Relaxed structures from a DFT study of Nb(cyclo[CCHCHCHCH]) adsorbed on Si-terminated NbSi2(10-12) precovered with 15.6 Si per nm²

They can include metastable forms and reference structures, such as a clean host or a free molecule. Learned potentials proposed many of the starting structures, and made any amorphous part.

A slab (C5H4Nb28Si84), relaxed in rev-vdW-DF2 with the first 45 atoms held:
121
Lattice="14.3393 0 0 -4.658 10.7008 0 0 0 27.5" pbc="T T F"
Si 10.837 1.617 6
Si 6.56 2.243 6.037
Si -0.275 5.184 6
Si 9.787 5.81 6.037
Si 2.952 8.751 6
Si -1.325 9.377 6.037
Si 13.782 0.504 6.487
Si 2.67 4.071 6.487
Si 5.897 7.638 6.487
Nb 8.364 0.541 6.881
Si 4.105 1.081 6.863
Nb 11.592 4.108 6.881
Si 7.332 4.648 6.863
Nb 0.479 7.674 6.881
Si 10.559 8.215 6.863
Nb 0.284 2.986 7.313
Nb 3.511 6.553 7.313
Nb 6.738 10.12 7.313
Nb 1.702 0.082 7.744
Nb 4.929 3.648 7.744
Nb 8.156 7.215 7.744
Si 9.119 3.031 7.763
Si -1.993 6.598 7.763
Si 1.234 10.165 7.763
Si 12.238 1.901 8.138
Si 1.126 5.468 8.138
Si 4.353 9.035 8.138
Si 6.803 2.023 8.588
Si 2.526 2.649 8.626
Si 10.03 5.59 8.588
Si 5.753 6.216 8.626
Si -1.082 9.157 8.588
Si 8.981 9.783 8.626
Si 9.748 0.911 9.076
Si -1.364 4.478 9.076
Si 1.863 8.045 9.076
Nb 4.331 0.947 9.47
Si 0.071 1.487 9.451
Nb 7.558 4.514 9.47
Si 3.298 5.054 9.451
Nb 10.785 8.081 9.47
Si 6.525 8.621 9.451
Nb 10.589 3.393 9.901
Nb -0.523 6.96 9.901
Nb 2.704 10.526 9.901
Nb 12.01 0.489 10.31
Si 5.081 3.434 10.28
Nb 0.88 4.068 10.323
Si 8.348 7.038 10.349
Si -2.792 10.545 10.337
Nb 4.1 7.637 10.366
Si 8.177 2.273 10.711
Si 11.454 5.831 10.74
Si 0.321 9.405 10.72
Si 2.692 2.381 11.118
Si 6.012 6.023 11.104
Si 12.838 3.035 11.187
Si 1.712 6.615 11.159
Si 9.26 9.54 11.174
Si 4.929 10.191 11.214
Si 5.828 1.283 11.624
Si 8.982 4.964 11.643
Si -2.173 8.373 11.689
Si 10.334 1.838 11.942
Nb 6.77 8.53 12.028
Nb 0.345 1.363 12.111
Nb 3.578 4.981 12.085
Si -0.748 5.463 12.115
Si 2.536 8.995 12.117
Nb 3.41 0.216 12.43
Nb 6.511 3.797 12.39
Nb 9.739 7.394 12.689
Si 12.278 0.308 12.849
Si 4.233 2.633 12.941
Si 1.071 3.939 12.892
Nb 11.175 4.338 12.958
Si 4.496 7.396 13.025
Nb 0.023 8.019 12.981
Nb 8.046 0.855 13.14
Si 7.297 6.259 13.321
Si -3.518 9.824 13.302
Si 8.751 3.377 13.498
Si 1.083 10.347 13.584
Si -1.08 3.005 13.747
Si 1.949 6.434 13.679
Si 5.286 9.783 13.746
Si -2.194 6.694 13.818
Si 8.246 9.009 14.185
Si 10.933 1.645 14.293
Si 5.297 5.049 14.356
Si 13.999 0.487 14.688
Si 1.473 2.342 14.734
Si 2.935 4.289 14.66
Si 6.069 2.677 14.786
Si -1.428 9.916 14.891
Si 3.839 1.554 15.039
Si 3.456 7.732 15.139
Si 8.8 6.352 15.296
Si 2.726 9.961 15.438
Si 9.725 4.226 15.498
Si 12.101 4.351 15.532
Si 0.213 6.806 15.469
Si 10.697 7.718 15.472
Si 8.2 2.276 15.705
Si 6.507 8.632 15.726
Si 0.559 9.084 15.768
Si 6.497 6.321 16.032
Nb 9.596 0.246 16.055
Si -0.572 2.499 16.112
Si -3.428 9.957 16.172
Si 2.312 5.938 16.302
Si -1.876 6.423 16.573
H 12.445 0.569 17.112
C 6.325 9.582 17.33
C 11.491 0.212 17.493
C 5.037 9.559 17.99
H 4.384 8.691 18.064
C 10.53 1 18.178
H 10.635 2.049 18.445
C 9.416 0.158 18.487
H 8.518 0.459 19.021

A slab (C5H4Nb28Si84), relaxed in rev-vdW-DF2 with the first 45 atoms held:
121
Lattice="14.3393 0 0 -4.658 10.7008 0 0 0 27.5" pbc="T T F"
Si 10.837 1.617 6
Si 6.56 2.243 6.037
Si -0.275 5.184 6
Si 9.787 5.81 6.037
Si 2.952 8.751 6
Si -1.325 9.377 6.037
Si 13.782 0.504 6.487
Si 2.67 4.071 6.487
Si 5.897 7.638 6.487
Nb 8.364 0.541 6.881
Si 4.105 1.081 6.863
Nb 11.592 4.108 6.881
Si 7.332 4.648 6.863
Nb 0.479 7.674 6.881
Si 10.559 8.215 6.863
Nb 0.284 2.986 7.313
Nb 3.511 6.553 7.313
Nb 6.738 10.12 7.313
Nb 1.702 0.082 7.744
Nb 4.929 3.648 7.744
Nb 8.156 7.215 7.744
Si 9.119 3.031 7.763
Si -1.993 6.598 7.763
Si 1.234 10.165 7.763
Si 12.238 1.901 8.138
Si 1.126 5.468 8.138
Si 4.353 9.035 8.138
Si 6.803 2.023 8.588
Si 2.526 2.649 8.626
Si 10.03 5.59 8.588
Si 5.753 6.216 8.626
Si -1.082 9.157 8.588
Si 8.981 9.783 8.626
Si 9.748 0.911 9.076
Si -1.364 4.478 9.076
Si 1.863 8.045 9.076
Nb 4.331 0.947 9.47
Si 0.071 1.487 9.451
Nb 7.558 4.514 9.47
Si 3.298 5.054 9.451
Nb 10.785 8.081 9.47
Si 6.525 8.621 9.451
Nb 10.589 3.393 9.901
Nb -0.523 6.96 9.901
Nb 2.704 10.526 9.901
Nb 12.02 0.478 10.302
Si 5.106 3.457 10.325
Nb 0.875 4.058 10.301
Si -2.798 10.553 10.329
Si 8.335 7.018 10.364
Nb 4.109 7.623 10.355
Si 8.18 2.278 10.687
Si 11.441 5.839 10.729
Si 0.322 9.399 10.719
Si 2.706 2.412 11.138
Si 6.02 5.982 11.149
Si 1.703 6.589 11.136
Si 12.845 3.028 11.164
Si 9.25 9.508 11.178
Si 4.954 10.168 11.181
Si 5.764 1.331 11.63
Si 8.938 4.912 11.679
Si -2.165 8.37 11.674
Si 10.346 1.83 11.928
Nb 0.363 1.378 12.141
Nb 3.542 4.985 12.087
Si -0.747 5.481 12.111
Nb 6.765 8.509 12.067
Si 2.517 9.009 12.069
Nb 3.373 0.212 12.422
Nb 6.499 3.763 12.589
Nb 9.767 7.339 12.686
Si 12.313 0.226 12.837
Nb 7.979 0.81 12.892
Si 1.057 3.992 12.867
Nb 11.183 4.349 12.888
Si 4.453 7.432 12.997
Nb 0.043 8.046 13.006
Si 4.187 2.636 13.063
Si -3.543 9.792 13.291
Si 7.376 6.249 13.391
Si 8.852 3.219 13.521
Si 1.058 10.391 13.536
Si -1.08 3.056 13.73
Si 2.099 6.627 13.669
Si -2.188 6.685 13.822
Si 5.315 10.024 13.798
Si 11.233 1.787 14.225
Si 5.263 5.332 14.339
Si 8.115 8.919 14.329
Si 2.834 4.377 14.619
Si 13.982 0.399 14.72
Si 1.377 2.389 14.702
Si -1.417 9.659 14.785
Si 3.507 1.331 14.996
Si 7.284 2.197 15.108
Si 2.894 10.129 15.196
Si 5.168 3.069 15.301
Si 3.79 7.87 15.259
Si 12.238 4.473 15.432
Si 8.897 5.962 15.372
Si 10.542 7.624 15.384
Si 0.367 6.979 15.508
Si 9.938 3.799 15.571
Si 6.12 8.652 15.828
Si 0.683 9.282 15.794
Nb 9.427 1.054 15.891
Si -0.59 2.47 16.094
Si 6.649 6.342 16.087
Si -3.406 9.825 16.108
Si 2.466 6.085 16.272
Si -1.805 6.534 16.475
H 12.29 0.569 17.049
C 5.801 9.977 17.148
C 11.254 0.451 17.356
H 3.7 9.546 17.84
C 4.523 10.253 17.75
C 10.483 1.427 18.047
C 9.193 0.875 18.287
H 10.834 2.408 18.359
H 8.374 1.354 18.817

A slab (C5H4Nb28Si84), relaxed in rev-vdW-DF2 with the first 45 atoms held:
121
Lattice="14.3393 0 0 -4.658 10.7008 0 0 0 27.5" pbc="T T F"
Si 10.837 1.617 6
Si 6.56 2.243 6.037
Si -0.275 5.184 6
Si 9.787 5.81 6.037
Si 2.952 8.751 6
Si -1.325 9.377 6.037
Si 13.782 0.504 6.487
Si 2.67 4.071 6.487
Si 5.897 7.638 6.487
Nb 8.364 0.541 6.881
Si 4.105 1.081 6.863
Nb 11.592 4.108 6.881
Si 7.332 4.648 6.863
Nb 0.479 7.674 6.881
Si 10.559 8.215 6.863
Nb 0.284 2.986 7.313
Nb 3.511 6.553 7.313
Nb 6.738 10.12 7.313
Nb 1.702 0.082 7.744
Nb 4.929 3.648 7.744
Nb 8.156 7.215 7.744
Si 9.119 3.031 7.763
Si -1.993 6.598 7.763
Si 1.234 10.165 7.763
Si 12.238 1.901 8.138
Si 1.126 5.468 8.138
Si 4.353 9.035 8.138
Si 6.803 2.023 8.588
Si 2.526 2.649 8.626
Si 10.03 5.59 8.588
Si 5.753 6.216 8.626
Si -1.082 9.157 8.588
Si 8.981 9.783 8.626
Si 9.748 0.911 9.076
Si -1.364 4.478 9.076
Si 1.863 8.045 9.076
Nb 4.331 0.947 9.47
Si 0.071 1.487 9.451
Nb 7.558 4.514 9.47
Si 3.298 5.054 9.451
Nb 10.785 8.081 9.47
Si 6.525 8.621 9.451
Nb 10.589 3.393 9.901
Nb -0.523 6.96 9.901
Nb 2.704 10.526 9.901
Nb 11.999 0.502 10.344
Si 5.085 3.437 10.302
Nb 0.881 4.05 10.31
Nb 4.107 7.628 10.348
Si -2.798 10.548 10.343
Si 8.346 7.036 10.357
Si 8.22 2.269 10.686
Si 11.451 5.857 10.704
Si 0.331 9.414 10.705
Si 5.998 6.011 11.124
Si 2.68 2.386 11.187
Si 12.843 3.073 11.186
Si 1.714 6.62 11.16
Si 9.231 9.54 11.194
Si 4.937 10.17 11.18
Si 5.789 1.293 11.608
Si 8.961 4.926 11.656
Si -2.113 8.377 11.664
Si 10.375 1.913 12.036
Nb 0.269 1.362 12.139
Nb 3.56 4.954 12.119
Si -0.738 5.465 12.108
Nb 6.77 8.517 12.053
Si 2.541 8.983 12.096
Nb 6.564 3.769 12.414
Nb 3.388 0.205 12.457
Nb 9.79 7.359 12.65
Si 12.179 0.216 12.935
Si 1.113 4.064 12.874
Nb 11.182 4.442 12.859
Nb 0.106 7.992 12.915
Nb 7.959 0.833 12.969
Si 4.274 2.631 13.006
Si 4.461 7.376 13.037
Si -3.495 9.713 13.196
Si 7.345 6.254 13.281
Si 8.87 3.231 13.49
Si 1.059 10.341 13.545
Si 12.669 2.564 13.697
Si 2.067 6.495 13.724
Si 5.185 9.862 13.704
Si -2.107 6.728 13.794
Si 8.21 8.877 14.342
Si 5.335 4.996 14.356
Si -0.025 0.382 14.623
Si 6.422 2.478 14.742
Si 0.833 2.652 14.706
Si 3.1 4.169 14.861
Si 11.102 0.976 15.115
Si 4.075 1.863 15.229
Si 8.977 6.276 15.155
Si -1.548 10.383 15.156
Si 3.649 7.919 15.282
Si 0.241 6.926 15.436
Si 2.77 10.154 15.431
Si 9.701 4.069 15.507
Si 12.017 4.327 15.483
Si 10.812 7.708 15.479
Si 8.648 1.659 15.555
Si 0.472 9.246 15.655
Si 6.672 6.382 15.793
Si 5.975 8.645 15.806
Si 13.166 2.309 16.111
Si 2.372 6.066 16.247
Si -3.513 9.894 16.397
Si -1.812 6.359 16.534
Nb 8.189 10.451 16.595
C 6.459 9.235 17.518
H 10.137 0.543 17.834
H 8.087 7.716 17.935
C 6.315 10.577 18.035
C 7.681 8.712 18.102
C 12.079 0.161 18.887
C 8.26 9.718 18.923
H 12.246 1.093 19.423
H 9.185 9.626 19.488

A slab (C5H4Nb28Si84), relaxed in rev-vdW-DF2 with the first 45 atoms held:
121
Lattice="14.3393 0 0 -4.658 10.7008 0 0 0 27.5" pbc="T T F"
Si 10.837 1.617 6
Si 6.56 2.243 6.037
Si -0.275 5.184 6
Si 9.787 5.81 6.037
Si 2.952 8.751 6
Si -1.325 9.377 6.037
Si 13.782 0.504 6.487
Si 2.67 4.071 6.487
Si 5.897 7.638 6.487
Nb 8.364 0.541 6.881
Si 4.105 1.081 6.863
Nb 11.592 4.108 6.881
Si 7.332 4.648 6.863
Nb 0.479 7.674 6.881
Si 10.559 8.215 6.863
Nb 0.284 2.986 7.313
Nb 3.511 6.553 7.313
Nb 6.738 10.12 7.313
Nb 1.702 0.082 7.744
Nb 4.929 3.648 7.744
Nb 8.156 7.215 7.744
Si 9.119 3.031 7.763
Si -1.993 6.598 7.763
Si 1.234 10.165 7.763
Si 12.238 1.901 8.138
Si 1.126 5.468 8.138
Si 4.353 9.035 8.138
Si 6.803 2.023 8.588
Si 2.526 2.649 8.626
Si 10.03 5.59 8.588
Si 5.753 6.216 8.626
Si -1.082 9.157 8.588
Si 8.981 9.783 8.626
Si 9.748 0.911 9.076
Si -1.364 4.478 9.076
Si 1.863 8.045 9.076
Nb 4.331 0.947 9.47
Si 0.071 1.487 9.451
Nb 7.558 4.514 9.47
Si 3.298 5.054 9.451
Nb 10.785 8.081 9.47
Si 6.525 8.621 9.451
Nb 10.589 3.393 9.901
Nb -0.523 6.96 9.901
Nb 2.704 10.526 9.901
Nb 12 0.496 10.315
Si 5.077 3.439 10.283
Nb 0.881 4.06 10.308
Nb 4.105 7.633 10.34
Si -2.799 10.548 10.34
Si 8.347 7.04 10.352
Si 8.176 2.268 10.694
Si 11.479 5.824 10.74
Si 0.316 9.401 10.717
Si 2.685 2.369 11.123
Si 6.002 6.028 11.127
Si 4.938 10.129 11.093
Si 12.847 3.008 11.183
Si 1.715 6.615 11.154
Si 9.261 9.55 11.178
Si 5.774 1.281 11.605
Si 9.008 4.959 11.612
Si -2.142 8.379 11.69
Si 10.341 1.857 11.974
Nb 3.591 5.002 12.139
Nb 6.768 8.527 12.107
Si 2.549 9.004 12.124
Nb 0.335 1.365 12.155
Si -0.687 5.427 12.164
Nb 6.534 3.788 12.375
Nb 3.373 0.218 12.466
Nb 9.779 7.372 12.654
Si 12.394 0.284 12.863
Si 1.265 3.933 12.861
Si 4.235 2.641 12.954
Nb 11.184 4.33 12.977
Si 4.4 7.421 13.01
Nb 0.075 7.96 12.952
Nb 7.912 0.896 13.063
Si 7.368 6.206 13.282
Si -3.549 9.791 13.251
Si 8.79 3.331 13.438
Si 5.375 10.228 13.491
Si 1.01 10.314 13.524
Si -0.961 3.231 13.675
Si 2.082 6.516 13.714
Si -2.173 6.745 13.774
Si 8.369 8.986 14.242
Si 11.114 1.631 14.39
Si 5.416 4.947 14.436
Si 6.173 2.55 14.745
Si 1.015 2.537 14.827
Si 3.086 4.224 14.829
Si 6.083 8.384 14.873
Si -0.131 0.302 15.1
Si 3.888 1.795 15.139
Si -1.498 10.198 15.065
Si 8.916 6.462 15.23
Si 3.607 8.034 15.262
Si 9.703 4.243 15.447
Si 0.267 6.764 15.458
Si 2.511 10.153 15.479
Si 8.343 2.169 15.569
Si 12.065 4.042 15.686
Si 10.931 7.625 15.66
Si 0.454 9.072 15.685
Nb 9.587 0 15.996
Si 6.625 6.383 16.014
Si 12.617 1.733 16.226
Si 2.462 6.104 16.262
Si -1.736 6.152 16.628
Si -3.285 9.837 16.564
H 7.476 9.345 17.232
C 11.412 0.773 17.346
C 6.69 10.046 17.506
C 10.201 1.299 17.915
H 9.96 2.356 18.008
C 5.457 9.711 18.146
C 9.409 0.215 18.403
H 5.129 8.705 18.4
H 8.44 0.3 18.889

A slab (Nb27Si84), relaxed in rev-vdW-DF2 with the first 45 atoms held:
111
Lattice="14.3393 0 0 -4.658 10.7008 0 0 0 27.5" pbc="T T F"
Si 10.837 1.617 6
Si 6.56 2.243 6.037
Si -0.275 5.184 6
Si 9.787 5.81 6.037
Si 2.952 8.751 6
Si -1.325 9.377 6.037
Si 13.782 0.504 6.487
Si 2.67 4.071 6.487
Si 5.897 7.638 6.487
Nb 8.364 0.541 6.881
Si 4.105 1.081 6.863
Nb 11.592 4.108 6.881
Si 7.332 4.648 6.863
Nb 0.479 7.674 6.881
Si 10.559 8.215 6.863
Nb 0.284 2.986 7.313
Nb 3.511 6.553 7.313
Nb 6.738 10.12 7.313
Nb 1.702 0.082 7.744
Nb 4.929 3.648 7.744
Nb 8.156 7.215 7.744
Si 9.119 3.031 7.763
Si -1.993 6.598 7.763
Si 1.234 10.165 7.763
Si 12.238 1.901 8.138
Si 1.126 5.468 8.138
Si 4.353 9.035 8.138
Si 6.803 2.023 8.588
Si 2.526 2.649 8.626
Si 10.03 5.59 8.588
Si 5.753 6.216 8.626
Si -1.082 9.157 8.588
Si 8.981 9.783 8.626
Si 9.748 0.911 9.076
Si -1.364 4.478 9.076
Si 1.863 8.045 9.076
Nb 4.331 0.947 9.47
Si 0.071 1.487 9.451
Nb 7.558 4.514 9.47
Si 3.298 5.054 9.451
Nb 10.785 8.081 9.47
Si 6.525 8.621 9.451
Nb 10.589 3.393 9.901
Nb -0.523 6.96 9.901
Nb 2.704 10.526 9.901
Nb 12 0.5 10.298
Si 5.096 3.445 10.307
Nb 0.884 4.055 10.31
Nb 4.107 7.633 10.347
Si 8.355 7.021 10.354
Si -2.805 10.546 10.358
Si 8.226 2.267 10.704
Si 11.451 5.863 10.717
Si 0.328 9.412 10.71
Si 6.007 6.01 11.11
Si 4.939 10.175 11.149
Si 2.678 2.39 11.168
Si 12.846 3.068 11.188
Si 1.708 6.619 11.153
Si 9.218 9.559 11.21
Si 5.788 1.304 11.599
Si 8.951 4.916 11.686
Si -2.154 8.41 11.692
Nb 6.754 8.514 11.999
Si 10.399 1.887 12.12
Nb 3.575 4.979 12.098
Si -0.723 5.45 12.112
Si 2.538 8.98 12.1
Nb 0.277 1.367 12.159
Nb 3.369 0.241 12.467
Nb 6.569 3.787 12.455
Nb 9.774 7.389 12.643
Si 12.177 0.276 12.865
Si 1.168 4.001 12.871
Nb 11.174 4.428 12.858
Nb 0.096 7.98 12.904
Nb 7.939 0.821 12.968
Si 4.268 2.662 12.981
Si 4.517 7.394 13.031
Si 7.339 6.286 13.275
Si -3.517 9.799 13.34
Si 1.026 10.329 13.515
Si 8.858 3.197 13.56
Si 12.729 2.554 13.723
Si 2.124 6.558 13.69
Si 5.329 10.028 13.692
Si -2.122 6.716 13.761
Si 8.043 8.878 14.262
Si 5.332 5.157 14.353
Si 6.34 2.447 14.713
Si 0.703 2.666 14.72
Si 3.072 4.23 14.785
Si 13.967 0.322 14.883
Si -1.543 10.35 15.116
Si 3.984 1.873 15.182
Si 8.982 6.35 15.157
Si 3.763 7.963 15.27
Si 12.006 4.119 15.444
Si 0.266 6.833 15.388
Si 2.63 10.054 15.399
Si 9.67 4.117 15.509
Si 10.873 7.672 15.506
Si 0.411 9.15 15.623
Si 8.331 1.445 15.678
Si 10.58 0.49 15.85
Si 6.022 8.81 15.888
Si 6.719 6.477 15.979
Si 12.56 1.83 16.187
Si 2.436 6.1 16.217
Si -3.481 9.898 16.369
Si -1.749 6.173 16.48
